Simulation summary

Mg2ZrGeO6 (R3) was studied in r²SCAN, where its CBM effective mass equals 0.81 m_e. Within MACE-MPA-0 (machine-learned potential), La2NiAlO6 (P4/mmm) is found to have a bulk modulus K of 183 GPa. Ag2TaNbO6 (R3) (ε_biax = -1.5% in the (0001) plane) was studied in PET-MAD-S 1.6 (machine-learned potential), where its cell volume per atom equals 11.9 Å^3/atom. ordered Sn0.1Si0.4Ge0.5 (I-4) (uniaxially strained by +1.6% along [001]) was studied in r²SCAN, where its hole conductivity effective mass (directional harmonic mean) equals 0.137 m_e, its strain-induced change in total energy equals 1.896 meV per atom and its tension-positive uniaxial stress equals 1.776 GPa. Within HSE06, pyrochlore Y2Hf2O7 (Fd-3m) is found to have a calculated band gap of 4.67 eV. Within PBE+D3(BJ), GaAlO3 (R3m) (uniaxially strained by -3% along [1-100]) is found to have an average transverse strain of 1.521 %. SrPbSn2O6 (I-42m) was studied in PBE (remark: doubtful: it includes the strain energy of another functional's geometry), where its E_form equals -1.64 eV per atom. BaCoF4 (Cmc2_1) (ε_biax = -0.5% in the (001) plane) was studied in LDA, where its magnetic moment equals 0.50 μB per atom.